DFT results

With GGA-PBEsol, we obtain for a (010)-oriented Mg2C3 surface (C2/m) (7.0 Å slab) an E_vac − E_CBM of 2.6 eV.
Calculations on a (100)-oriented Bi2Se2Te surface (Immm) (10.6 Å slab) with GGA-PBEsol yield an E_vac − E_CBM of 4.6 eV.
Calculations on a sheet of ZrSnS4 with HSE12s yield an E_vac − E_CBM of 5.1 eV.
With GGA-PBEsol, we obtain for a (11-20)-oriented CdZn3Se2Te2 surface (R3m) (6.3 Å slab) an E_vac − E_CBM of 3.7 eV.
With PBEsol+D3, we obtain for a (100)-oriented Al3B2As5 surface (Imm2) (3.7 Å slab) an E_vac − E_CBM of 3.9 eV.
With HSE, we obtain for a (001)-oriented YMoN3 surface (C2/c) (11.5 Å slab) an E_vac − E_CBM of 3.9 eV.
With r²SCAN, we obtain for the (11-20) surface of In4AlN3P2 (R3m) (3.7 Å film) an E_vac − E_CBM of 3.6 eV.
Calculations on a sheet of SrGe2As2 (R-3m) (1 layer) with HSEsol yield an E_vac − E_CBM of 3.5 eV.
With HSE, we obtain for a (11-20)-oriented MnNiF6 surface (R-3) (4.9 Å slab) an E_vac − E_CBM of 7.6 eV.
Calculations on a (100)-oriented Cs2AgAuCl2Br4 surface (I4/mmm) (15.1 Å slab) with HSEsol yield an E_vac − E_CBM of 5.0 eV.
Calculations on the (010) surface of Cd2ZnS2Te (Imm2) (4.2 Å film) with r²SCAN yield an E_vac − E_CBM of 3.4 eV.
With HSE12s, we obtain for a (100)-oriented KGdTe4 surface (P4/nbm) (13.5 Å slab) an E_vac − E_CBM of 3.6 eV.
Calculations on a (110)-oriented RbBaHgBi surface (F-43m) (8.9 Å slab) with MS-PBEl yield an E_vac − E_CBM of 2.3 eV.
Calculations on a sheet of PtTeSe4 (C2/m) (2-layer stack) with r2SCAN+D3(BJ) yield an E_vac − E_CBM of 4.8 eV.
With HSEsol, we obtain for a (001) film of Na2TiO3 (thickness ≈ 8 Å, K substituted for the outermost Na) an E_vac − E_CBM of 0.6 eV.
Calculations on a (100)-oriented Ga3Al2As5 surface (I-4m2) (8.0 Å slab) with GGA-PBEsol yield an E_vac − E_CBM of 4.2 eV.
Calculations on a (110)-oriented rutile PbO2 surface (10.6 Å slab) with mTASK yield an E_vac − E_CBM of 6.8 eV.
With r²SCAN, we obtain for a (110)-oriented Pb2Sn2SSe3 surface (P4mm) (14.9 Å slab) an E_vac − E_CBM of 3.6 eV.
Calculations on a (100)-oriented Na2TlPS4 surface (I-42m) (3.5 Å slab) with LDA yield an E_vac − E_CBM of 3.9 eV.
With HSE12s, we obtain for the (001) surface of RbHgBr3 (C2/m) (10.2 Å film) an E_vac − E_CBM of 3.5 eV.
With r2SCAN+rVV10, we obtain for a sheet of Mo2SeTe3 (P2/m) (1 ML) (remark: doubtful) an E_vac − E_CBM of 3.8 eV.
Calculations on a (010)-oriented In4AlAs3Sb2 surface (Cm) (8.7 Å slab) with vdW-DF2 yield an E_vac − E_CBM of 4.3 eV.
With r2SCAN+D4, we obtain for the (010) surface of AgBi2S3F (P21/m) (5.9 Å film) an E_vac − E_CBM of 4.1 eV.
Calculations on the (110) surface of SrCaSi (F-43m) (10.4 Å film) with MS-PBEl yield an E_vac − E_CBM of 2.3 eV.
With HISS, we obtain for the (311) surface plane of cuprite (Cu2O) (3.8 Å slab) an E_vac − E_CBM of 3.9 eV. When Cu2O (cuprite, Pn-3m) is measured, the electron affinity is 3.1 eV (300 K, approximate).
Calculations on a neutral Te-on-Se antisite (site 2 of 4) in a sheet of Hf2PtSe4Te2 (27-atom cell) with HISS (remark: doubtful) yield an E_vac − E_CBM of 4.4 eV.
With GGA-PBEsol, we obtain for a (010)-oriented ThTlTe2Br surface (P21/m) (8.9 Å slab) an E_vac − E_CBM of 3.8 eV.
With r²SCAN, we obtain for a (010)-oriented CdZnSeTe surface (Cc) (8.6 Å slab) an E_vac − E_CBM of 3.7 eV.
Calculations on a (100)-oriented TlSe-type KInS2 surface (15.4 Å slab) with r2SCAN+SOC yield an E_vac − E_CBM of 3.5 eV.
Calculations on a (010)-oriented Cd3SeTe2 surface (Cc) (6.7 Å slab) with HISS yield an E_vac − E_CBM of 3.5 eV.
Calculations on the (100) surface of RbK2NbO4 (I-42m) (5.9 Å film) with HSE yield an E_vac − E_CBM of 1.0 eV.
Calculations on a (11-20)-oriented CsScCdCl6 surface (P312) (6.7 Å slab) with r²SCAN yield an E_vac − E_CBM of 3.7 eV.